- GeSb2Se4 [R3m, #160], ultrathin sheet, 1 layer thick: LAK theoretical direct band gap 0.672 eV